First-principles data

crystal	system	method	remark	dissociation energy at 0 K [eV]
gas-phase dissociation BuPO3H2⁻ → CH3CHCH2CH2P(O)(OH)2 + H⁻	parent molecule: butylphosphonic acid	ωB97M-V//ωB97X-D3(BJ)	not checked against measurements; more diffuse functions might bind the anion more; the ion is at best metastable	3.01
the gas-phase dissociation WF(NH2)⁺ → WF + NH2⁺	-	ωB97M-V//ωB97X-D3(BJ)	not checked against measurements	8.13
gas-phase dissociation Zn(OSiH3)⁺ → Zn + SiH3O⁺ (rearranged)	-	ωB97M-V//ωB97X-D3(BJ)	not checked against measurements; the ion is at best metastable	-0.60
gas-phase dissociation GeMe3(CH2Ph)⁺ → GeMe2(CH2Ph)⁺ + CH3	-	ωB97M-V//ωB97X-D3(BJ)	not checked against measurements	1.61
gas-phase dissociation FeCpEt(CO)⁺ → FeCpEt⁺ + CO	-	ωB97M-V//ωB97X-D3(BJ)	not checked against measurements; a ground state's spin is unsure; a structure keeps a stray imaginary mode	1.29
the gas-phase dissociation SiMe2(NEt2)⁺ → SiMe(NEt2)⁺ + CH3	-	ωB97M-V//ωB97X-D3(BJ)	not checked against measurements	4.19
gas-phase dissociation ZnEt(nBu)⁺ → ZnEt⁺ + nBu	-	ωB97M-V//ωB97X-D3(BJ)	not checked against measurements	1.78
unimolecular decomposition SbOBr⁻ → O + SbBr⁻ in vacuum	-	ωB97M-V//ωB97X-D3(BJ)	not checked against measurements	4.71